At the LAK on r2SCAN geometries level, an O atom (bonded to 2 Ga and 1 Zn; 3.16 Å from the defect) at interstitial H (charge -1; as a hydroxyl; nearest metals Zn at 2.4 Å, Zn at 2.6 Å, In at 2.8 Å, In at 2.8 Å and In at 2.9 Å) in a-InGaZnO$_{4}$ (remark: such values missed their lab check; a learned potential made the glass; it may ionize in a larger cell; metals trap two of the electrons, and in HSE06 such forms are almost never as stable as charge +1; the sign means little, as η is near 1) shows a C_Q(¹⁷O) of -4.94 MHz.
At the LAK on r2SCAN geometries level, an O atom (bonded to 2 Ga and 1 Zn; 2.94 Å from the defect) at an O vacancy holding two H (charge +2; as one H on metal and a hydroxyl; the missing O was bonded to 1 Ga and 3 Zn; nearest metals Ga at 1.8 Å, Zn at 2.1 Å, Zn at 2.3 Å, Zn at 2.8 Å and Zn at 3.3 Å) in amorphous In-Ga-Zn oxide (In:Ga:Zn = 1:3:6) (remark: such values missed their lab check; a learned potential made the glass; the structure isn't a minimum in HSE06) shows a C_Q(¹⁷O) of -4.58 MHz.
At the r²SCAN level, an O atom (bonded to 1 In and 3 Zn; 2.57 Å from the defect) at interstitial H (charge +1; as a hydroxyl; nearest metals Zn at 2.5 Å, Zn at 2.5 Å, Zn at 2.6 Å, Zn at 2.6 Å and Zn at 2.6 Å) in a-In-Zn-O (cation ratio In:Zn = 1:3) (remark: such values missed their lab check; a learned potential made the glass; includes a lasting rearrangement of the glass) shows a C_Q(¹⁷O) of 2.77 MHz and an EFG asymmetry parameter η of 0.39.
At the LAK on r2SCAN geometries level, an O atom (bonded to 3 In and 1 Zn at 1.98 to 2.17 Å) in amorphous In-Ga-Zn oxide (In:Ga:Zn = 3:1:2) (defect-free, quenched sample 5) (remark: such values missed their lab check; a learned potential made the glass) shows a C_Q(¹⁷O) of 1.09 MHz.
At the HSE06 on r2SCAN geometries level, an O atom (bonded to 1 In, 1 Ga and 1 Zn; 3.00 Å from the defect) at an O vacancy holding one H (charge +1; as H on metal; the missing O was bonded to 1 Ga and 2 Zn; nearest metals Zn at 1.7 Å, Zn at 1.8 Å, Ga at 2.6 Å, Zn at 3.1 Å and Ga at 3.2 Å) in amorphous In-Ga-Zn-O (In:Ga:Zn = 1:1:2) (remark: such values missed their lab check; a learned potential made the glass) shows a C_Q(¹⁷O) of 5.02 MHz.
At the LAK on r2SCAN geometries level, an O atom (bonded to 3 In; 3.45 Å from the defect) at an O vacancy (charge +2; the missing O was bonded to 4 In; nearest metals In at 2.3 Å, In at 2.4 Å, In at 2.5 Å, In at 2.6 Å and In at 3.6 Å) in amorphous In-Ga-Zn oxide (In:Ga:Zn = 3:1:1) (remark: such values missed their lab check; a learned potential made the glass) shows a C_Q(¹⁷O) of 4.03 MHz.
At the HSE06 on r2SCAN geometries level, an O atom (bonded to 1 In and 2 Ga; 2.70 Å from the defect) at interstitial H (charge -1; as H on metal; nearest metals Zn at 1.8 Å, In at 1.8 Å, Ga at 2.6 Å, Zn at 2.9 Å and Zn at 3.0 Å) in amorphous In-Ga-Zn-O (In:Ga:Zn = 1:3:2) (remark: such values missed their lab check; a learned potential made the glass; usually not the lowest form at this charge) shows a C_Q(¹⁷O) of 5.90 MHz.
According to r²SCAN, an O atom (bonded to 1 In and 3 Zn; 2.77 Å from the defect) at interstitial H (charge -1; as a hydroxyl; nearest metals Zn at 2.5 Å, Zn at 2.6 Å, In at 2.7 Å, In at 2.8 Å and Zn at 2.9 Å) in amorphous In-Ga-Zn-O (In:Ga:Zn = 1:1:4) (remark: such values missed their lab check; a learned potential made the glass; it may ionize in a larger cell; metals trap two of the electrons, and in HSE06 such forms are almost never as stable as charge +1) has a C_Q(¹⁷O) of 3.32 MHz and an EFG asymmetry parameter η of 0.58.